We ran PBEsol on tetragonal Ca₂NPSr (P4/mmm) and found that its volume is 21.9 A^3/atom.

When orthorhombic Ag₂NbV₃W₂ (Pmm2) (at a pressure of 3 GPa) is calculated with HSE12, the volume is 15.3 A^3/atom.

We ran MACE-MPA-0 (machine-learned potential) on monoclinic Fe₂Pd₈Ru (C2/m) and found that its volume is 14.8 A^3/atom.

When Nb2Re2S7Te (Pm) is calculated with rVV10, the volume is 19.9 A^3/atom.

When monoclinic Al₄Ni₇Y (Pm) is calculated with HISS, the volume is 12.9 A^3/atom.

When tetragonal Br₆K₂LiSc (P4/mbm) is calculated with PBEsol, the volume is 29.3 A^3/atom.

We ran r2SCAN on trigonal Al₆AsNP₄ (P3m1) and found that its volume is 19.1 A^3/atom.

We ran PBEsol on CuMoSe4 (P-1) (P-1 order with 67% unlike pairs) (remark: doubtful: a label or description may not fit the structure that was computed) and found that its volume is 19.2 A^3/atom.